| formula | space group | method | splitting of the top two valence bands [eV] |
|---|---|---|---|
| MgCd2O3 (magnesium cadmium oxide) | P-3m1 | DFT (r2SCAN) | 0.00 |
| RuS3Cl8 | P-1 | r2SCAN+rVV10 | 0.02 |